{"compound": "SrSn₂Se₃", "space_group": "P3̄m1", "system": "(101̄0) facet, t_film = 3.7 Å", "method": "DFT-r2SCAN", "remark": "doubtful: it includes the strain energy of another functional's geometry", "surface energy [J/m2]": 0.39}
{"compound": "RhAs", "space_group": "Pnma", "system": "(100) surface, 11.2 Å film", "method": "DFT-HSE06", "remark": "doubtful: it includes the strain energy of another functional's geometry", "surface energy [J/m2]": 1.63}
{"compound": "Y5GaAl4", "space_group": "P4/mmm", "system": "(110) surface, 10.1 Å film", "method": "r2SCAN+SOC", "remark": "doubtful: it includes the strain energy of another functional's geometry", "surface energy [J/m2]": 1.12}
{"compound": "Rh₃CoGa₄", "space_group": "P4/mmm", "system": "(110) facet, t_film = 8.4 Å", "method": "DFT-PBEsol", "surface energy [J/m2]": 1.53}
{"compound": "RhCu₅", "space_group": "Cmmm", "system": "(100) facet, t_film = 3.7 Å", "method": "DFT-PBEsol", "surface energy [J/m2]": 2.00}
{"compound": "MnNi₃", "space_group": "R3̄m", "system": "(0001) facet, t_film = 10.1 Å", "method": "MEAM (force field)", "surface energy [J/m2]": 1.54}
{"compound": "UPt", "space_group": "Cmcm", "system": "(001) facet, t_film = 9.9 Å", "method": "PBEsol+SOC", "surface energy [J/m2]": 1.70}
{"compound": "HfNiAuAl", "space_group": "P-3m1", "system": "(10-10) surface, 7.3 Å film", "method": "MACE-MPA-0 (machine-learned potential)", "surface energy [J/m2]": 1.87}
{"compound": "Zr₅TiC₆", "space_group": "C2/m", "system": "(100) facet, t_film = 6.9 Å", "method": "HISS", "remark": "doubtful: it includes the strain energy of another functional's geometry", "surface energy [J/m2]": 1.69}
{"compound": "Zr3Fe2Au", "space_group": "P4/mmm", "system": "(101) surface, 8.9 Å film", "method": "DFT-PBEsol", "surface energy [J/m2]": 2.13}
{"compound": "Hg₃STe₂", "space_group": "I4̄m2", "system": "(100) facet, t_film = 8.9 Å", "method": "PET-OMat-S (machine-learned potential)", "surface energy [J/m2]": 0.09}
{"compound": "SrZrO₃", "space_group": "C2/c", "system": "(001) facet, t_film = 11.1 Å", "method": "SevenNet-l3i5 (machine-learned potential)", "surface energy [J/m2]": 0.85}
{"compound": "Sr₄Cu₂Al₃", "space_group": "C2/m", "system": "(110) facet, t_film = 11.7 Å", "method": "HSEsol", "remark": "doubtful: it includes the strain energy of another functional's geometry", "surface energy [J/m2]": 0.76}
{"compound": "Zr₅FePt₂", "space_group": "Pbam", "system": "(010) facet, t_film = 10.3 Å", "method": "DFT-r2SCAN", "surface energy [J/m2]": 1.72}
{"compound": "Mg₂Si", "space_group": "P4/nmm", "system": "(100) facet, t_film = 10.3 Å", "method": "MACE-MPA-0 (machine-learned potential)", "surface energy [J/m2]": 0.67}
{"compound": "MgLaNiAl", "space_group": "Cmc21", "system": "(110) surface, 7.9 Å film", "method": "DFT-r2SCAN", "surface energy [J/m2]": 1.28}
{"compound": "Ag5Cu", "space_group": "Amm2", "system": "(010) surface, 4.2 Å film", "method": "DFT-PBEsol", "surface energy [J/m2]": 1.22}
{"compound": "In4GaAs3Sb2", "space_group": "Cm", "system": "(010) surface, 6.6 Å film", "method": "DFT-HSE06", "remark": "doubtful: it includes the strain energy of another functional's geometry", "surface energy [J/m2]": 0.50}
{"compound": "FeCuO", "space_group": "P4/nmm", "system": "(100) facet, t_film = 11.3 Å", "method": "DFT-PBEsol", "remark": "not the ground state; doubtful: the cell, or its vacuum, may be too small for this result", "surface energy [J/m2]": 0.99}
{"compound": "Rh8Cu", "space_group": "I4/mmm", "system": "(110) surface, 5.6 Å film", "method": "DFT-PBEsol", "surface energy [J/m2]": 2.67}
{"compound": "Cr₄InAlC₂", "space_group": "P6̄m2", "system": "(112̄0) facet, t_film = 7.2 Å", "method": "DFT-r2SCAN", "remark": "doubtful: it includes the strain energy of another functional's geometry", "surface energy [J/m2]": 1.64}
{"compound": "YbHgSn", "space_group": "P6₃mc", "system": "(112̄0) facet, t_film = 7.2 Å", "method": "DFT-r2SCAN", "remark": "doubtful: it includes the strain energy of another functional's geometry", "surface energy [J/m2]": 0.86}
{"compound": "AlSb", "space_group": "P4₂/mnm", "system": "(110) facet, t_film = 13.3 Å", "method": "DFT-r2SCAN", "surface energy [J/m2]": 0.66}
{"compound": "LaIrAl2", "space_group": "R3m", "system": "(11-20) surface, 8.7 Å film", "method": "MACE-MPA-0 (machine-learned potential)", "surface energy [J/m2]": 1.14}
{"compound": "Sc₃PtZn₃Si₂", "space_group": "P6̄2m", "system": "(101̄0) facet, t_film = 5.6 Å", "method": "MACE-MPA-0 (machine-learned potential)", "surface energy [J/m2]": 1.50}
{"compound": "AgCd₂GaS₄", "space_group": "I4̄2m", "system": "(100) facet, t_film = 14.4 Å", "method": "DFT-PBEsol", "surface energy [J/m2]": 0.67}
{"compound": "CoRuP₂", "space_group": "P2₁/m", "system": "(001) facet, t_film = 17.3 Å", "method": "MACE-MPA-0 (machine-learned potential)", "surface energy [J/m2]": 1.26}
{"compound": "Mg₄Pt₃", "space_group": "R3̄m", "system": "(0001) facet, t_film = 21.2 Å", "method": "GAM", "surface energy [J/m2]": 0.70}
{"compound": "BaMgZn₂Ga₂", "space_group": "P3̄m1", "system": "(112̄0) facet, t_film = 4.4 Å", "method": "HSE12s", "remark": "doubtful: it includes the strain energy of another functional's geometry", "surface energy [J/m2]": 0.69}
{"compound": "Sc6PtTe2", "space_group": "P-62m", "system": "(10-10) surface, 20.1 Å film", "method": "HSE12", "remark": "doubtful: it includes the strain energy of another functional's geometry", "surface energy [J/m2]": 0.81}
{"compound": "MgC₂", "space_group": "P4₂/mnm", "system": "(100) facet, t_film = 15.7 Å", "method": "DFT-HSE06", "surface energy [J/m2]": 1.11}
{"compound": "NbVO5", "space_group": "P21/m", "system": "(010) surface, 9.2 Å film", "method": "PBEsol+U", "remark": "doubtful: it includes the strain energy of another functional's geometry", "surface energy [J/m2]": 0.76}